First-principles data

crystal	system	theory	work function [eV]	experimental value
C40 TaSi2(11-20) slab	10.3-Å-thick slab	HSE06 hybrid DFT	4.22	TaSi2 (P6222): work function 4.71 eV (298 K)